Calculated properties

PBEsol ΔSCF on r²SCAN+rVV10 geometries predicts that a surface Ti atom (bonded to 5 O, and to F of the adsorbate; 0.8 Å below the adsorbate-free surface's top heavy atom) beside intact adsorbed HF on bare anatase-phase TiO₂ (101) substrate (adsorbed at a surface density of 0.86 × 10¹⁴ per cm²) (remark: its lab check passed, but had no case like this; its calibration, in a metal, may not carry over; less sure for a transition metal in a compound) has a BE(Ti 2p3/2) relative to E_vac of the surface prior to adsorption (single-line experimental calibration) of 463.02 eV.
RPBE ΔSCF on r²SCAN+rVV10 geometries gives a surface Ti atom (bonded to 9 Ti, and to F, O and 2 C of the adsorbate; 0.1 Å above the adsorbate-free surface's top heavy atom) beside reacted hexafluoroacetylacetone (enol) (split into C5HF4O2 (on Ti), 2 × F (on Ti) and H (on Ti)) on bare Ti(0001) surface (adsorbed at a surface density of 0.84 × 10¹⁴ per cm²) (remark: its lab check passed, but had no case like this; other products may be lower) a BE(Ti 2p3/2) relative to the Fermi edge with single-line experimental calibration of 454.02 eV and a Ti 2p3/2 binding energy shift relative to the substrate peak of 0.28 eV.